{"compound": "rhombohedral CaMg₂Ni₉", "space_group": "R3̄m", "method": "r²SCAN", "nearest neighbours (Ni–Ni) [Å]": 2.38, "nearest neighbours (Ca–Ni) [Å]": 2.78, "nearest neighbours (Mg–Ni) [Å]": 2.78}
{"compound": "monoclinic Sc₂Pd₂Si", "space_group": "C2/c", "method": "r²SCAN", "nearest neighbours (Pd–Si) [Å]": 2.50, "nearest neighbours (Sc–Pd) [Å]": 2.75}
{"compound": "monoclinic C₁₆H₁₁NOS", "space_group": "Cc", "method": "r2SCAN+rVV10", "nearest neighbours (C–H) [Å]": 1.08, "nearest neighbours (C–O) [Å]": 1.22, "nearest neighbours (C–N) [Å]": 1.31, "nearest neighbours (C–C) [Å]": 1.37, "nearest neighbours (C–S) [Å]": 1.77}
{"compound": "triclinic SrCo₃As₂", "space_group": "P1̄", "method": "r²SCAN", "nearest neighbours (Co–As) [Å]": 2.35, "nearest neighbours (Co–Co) [Å]": 2.37, "nearest neighbours (Sr–As) [Å]": 3.10}
{"compound": "monoclinic K₅NpS₆", "space_group": "C2/m", "method": "r2SCAN+rVV10", "nearest neighbours (Np–S) [Å]": 2.49, "nearest neighbours (K–S) [Å]": 3.07}
{"compound": "tetragonal MgAu₂", "space_group": "I4/mmm", "method": "r²SCAN", "nearest neighbours (Mg–Au) [Å]": 2.82}
{"compound": "tetragonal BaCaMg", "space_group": "P4/nmm", "method": "r²SCAN", "nearest neighbours (Ca–Mg) [Å]": 3.50, "nearest neighbours (Ba–Mg) [Å]": 3.93}
{"compound": "orthorhombic Tl₂CuI₃", "space_group": "Pnnm", "method": "r2SCAN+rVV10", "nearest neighbours (Cu–Cu) [Å]": 2.51, "nearest neighbours (Cu–I) [Å]": 2.63, "nearest neighbours (Tl–Cu) [Å]": 3.42}
{"compound": "Tl3Y2SbSe6", "space_group": "C2/m", "method": "r2SCAN+rVV10", "nearest neighbours (Sb–Se) [Å]": 2.87, "nearest neighbours (Y–Se) [Å]": 2.87, "nearest neighbours (Tl–Se) [Å]": 3.27}
{"compound": "rhombohedral La₂Cu₂Zn₁₅", "space_group": "R3̄m", "method": "r²SCAN", "nearest neighbours (Zn–Zn) [Å]": 2.53, "nearest neighbours (Cu–Cu) [Å]": 2.61, "nearest neighbours (La–Cu) [Å]": 3.14}
{"compound": "monoclinic Hf₄Co₂Ga₅", "space_group": "P2/m", "method": "r²SCAN", "nearest neighbours (Co–Ga) [Å]": 2.54, "nearest neighbours (Hf–Co) [Å]": 2.56, "nearest neighbours (Ga–Ga) [Å]": 2.64}
{"compound": "orthorhombic AgAu₅In₂", "space_group": "Pbam", "method": "r²SCAN", "nearest neighbours (Ag–Au) [Å]": 2.90, "nearest neighbours (Au–In) [Å]": 2.90, "nearest neighbours (Au–Au) [Å]": 2.92}
{"compound": "HfTaMoRh", "space_group": "F-43m", "method": "r²SCAN", "nearest neighbours (Hf–Rh) [Å]": 2.79, "nearest neighbours (Ta–Mo) [Å]": 2.79}
{"compound": "trigonal Sc₂Te₃ (scandium(III) telluride)", "space_group": "P3̄1c", "method": "r2SCAN+rVV10", "nearest neighbours (Sc–Te) [Å]": 2.89}
{"compound": "cubic Ba₂BiRhO₆", "space_group": "Fm3̄m", "method": "r²SCAN", "nearest neighbours (Rh–O) [Å]": 1.97, "nearest neighbours (Bi–O) [Å]": 2.25, "nearest neighbours (Ba–O) [Å]": 2.99}
{"compound": "orthorhombic Y₆Au₂Zn", "space_group": "Immm", "method": "r²SCAN", "nearest neighbours (Au–Au) [Å]": 2.81, "nearest neighbours (Y–Au) [Å]": 2.85, "nearest neighbours (Y–Zn) [Å]": 3.10}
{"compound": "tetragonal Hf₃Au₄", "space_group": "I4/mmm", "method": "r²SCAN", "nearest neighbours (Hf–Au) [Å]": 2.87}
{"compound": "monoclinic C₁₃H₁₇N₃O (aminopyrine)", "space_group": "P2₁", "method": "r2SCAN+rVV10", "nearest neighbours (C–H) [Å]": 1.08, "nearest neighbours (C–N) [Å]": 1.31, "nearest neighbours (C–O) [Å]": 1.42}
{"compound": "tetragonal BaMgBiF", "space_group": "P4/nmm", "method": "r2SCAN+rVV10", "nearest neighbours (Ba–F) [Å]": 2.67, "nearest neighbours (Mg–Bi) [Å]": 2.94}
{"compound": "cubic Cs₄KPu₃Cl₁₂", "space_group": "Im3̄m", "method": "r2SCAN+rVV10", "nearest neighbours (Pu–Cl) [Å]": 2.71, "nearest neighbours (K–Cl) [Å]": 2.89, "nearest neighbours (Cs–Cl) [Å]": 3.96}
{"compound": "Rb6AuI2Br3", "space_group": "C2/m", "method": "r2SCAN+rVV10", "nearest neighbours (Rb–Br) [Å]": 3.41, "nearest neighbours (Rb–Au) [Å]": 3.50, "nearest neighbours (Rb–I) [Å]": 3.58}
{"compound": "cubic Zr₂CoRu", "space_group": "Fm3̄m", "method": "r²SCAN", "nearest neighbours (Zr–Co) [Å]": 2.81, "nearest neighbours (Zr–Ru) [Å]": 2.81}
{"compound": "rhombohedral Na₄NpSb₃Te₈", "space_group": "R3̄m", "method": "r2SCAN+rVV10", "nearest neighbours (Sb–Te) [Å]": 3.09, "nearest neighbours (Np–Te) [Å]": 3.14, "nearest neighbours (Na–Te) [Å]": 3.18}
{"compound": "hexagonal K₂RhO₃", "space_group": "P6₃/mcm", "method": "r²SCAN", "nearest neighbours (Rh–O) [Å]": 2.03, "nearest neighbours (K–O) [Å]": 2.69}
{"compound": "Zr2NiSiP", "space_group": "P63/mmc", "method": "r²SCAN", "nearest neighbours (Ni–Si) [Å]": 2.22, "nearest neighbours (Zr–P) [Å]": 2.65}
{"compound": "monoclinic CsRh₅S₈", "space_group": "C2/m", "method": "r²SCAN", "nearest neighbours (Rh–S) [Å]": 2.31, "nearest neighbours (Cs–S) [Å]": 3.42}
{"compound": "La3RhC4", "space_group": "C2/m", "method": "r²SCAN", "nearest neighbours (C–C) [Å]": 1.32, "nearest neighbours (Rh–C) [Å]": 1.98, "nearest neighbours (La–C) [Å]": 2.58}
{"compound": "triclinic RbCu₂SnCl₈", "space_group": "P1̄", "method": "r2SCAN+rVV10", "nearest neighbours (Cu–Cl) [Å]": 2.22, "nearest neighbours (Sn–Cl) [Å]": 2.39, "nearest neighbours (Rb–Cl) [Å]": 3.27}
{"compound": "monoclinic Na₂VF₆", "space_group": "C2/m", "method": "r2SCAN+U", "nearest neighbours (V–F) [Å]": 1.84, "nearest neighbours (Na–F) [Å]": 2.26}
{"compound": "orthorhombic CaMg₂PtAl₃Ge₂", "space_group": "Amm2", "method": "r²SCAN", "nearest neighbours (Pt–Al) [Å]": 2.55, "nearest neighbours (Al–Ge) [Å]": 2.59, "nearest neighbours (Mg–Pt) [Å]": 2.71, "nearest neighbours (Ca–Ge) [Å]": 2.95}
{"compound": "monoclinic CaAc₂TcO₆", "space_group": "P2₁/c", "method": "r²SCAN", "nearest neighbours (Tc–O) [Å]": 2.03, "nearest neighbours (Ca–O) [Å]": 2.28, "nearest neighbours (Ac–O) [Å]": 2.50}
{"compound": "triclinic C₁₃H₁₅IO₄", "space_group": "P1", "method": "r2SCAN+rVV10", "nearest neighbours (H–O) [Å]": 0.98, "nearest neighbours (C–H) [Å]": 1.08, "nearest neighbours (C–C) [Å]": 1.39, "nearest neighbours (C–O) [Å]": 1.40, "nearest neighbours (C–I) [Å]": 2.17}